DFT results

| crystal | space group | case | theory | total magnetization of the cell [Bohr magnetons] |
|---|---|---|---|---|
| SrAl4O7 | C2/c | Zr substituting for Al (site 1 of 2), 1 in 8 | r2SCAN | 1 |